DFT results

gas-phase reaction Ti(OiPr)4 + HF → TiF(OiPr)3 + iPrOH
functional: ωB97M(2)//PBE0-D3(BJ)
remark: not checked against measurements
enthalpy of reaction at 298 K: -40.4 kJ mol⁻¹

gas-phase dissociative electron attachment e⁻ + GaCl(OMe) → GaCl⁻ + OCH3
functional: B2GP-PLYP-D3(BJ)//ωB97X-D3(BJ)
remark: not checked against measurements
0 K thermochemical threshold energy: 1.36 eV

hydroxylated α-Al2O3(0001), with 15.3 bridging OH per nm², reaction O-H* + O-Co(C5H5)* → (O)2Co* + CpH (later ligand exchange; following O-H* + CoCp2 → O-Co(C5H5)* + CpH; the grafted Co is bonded to one O and two OH of the surface), 1.37 nm² cell
functional: ωB97M-V//r2SCAN+rVV10
remark: r2SCAN+rVV10 missed its lab check on barriers; a spin crossing wasn't calculated; the reference surface isn't in its lowest form; the surface rearranged as it relaxed
E_a from the start of the path: 1.83 eV
activation energy of the reverse reaction starting from the adsorbed products: 0.47 eV
energetic span δE, max(E_j − E_i) with state j after state i, desorption included: 2.66 eV

amorphous HfO₂ film surface with an areal OH density of 6.7/nm², HfCl4 adsorbed on a full inhibitor layer of methanesulfonic acid (bound by MeSO3H + OH* → CH3SO3* + H2O; 4.2 per nm²), less one molecule per cell,, in-plane cell area 1.19 nm²
functional: transition-state theory on ωB97M-V//r2SCAN+rVV10
remark: not checked against measurements; one patch of a glass that a learned potential made; the reference layer relaxed to a lower form; with estimated vibrations
Arrhenius activation energy of molecular desorption at 250 °C: 1.35 eV
decadic logarithm of the molecular desorption rate constant in s⁻¹ at 150 °C: 1.4
decadic logarithm of the molecular desorption rate constant in s⁻¹ at 250 °C: 4.5
decadic logarithm of the molecular desorption rate constant in s⁻¹ at 350 °C: 6.6